Computed values

PBE predicts that YScN2 [P4/mmm] (+1.6% uniaxial strain along [110], other dimensions held) (remark: without LO-TO splitting) has a highest zone-center phonon frequency of 511 cm⁻¹.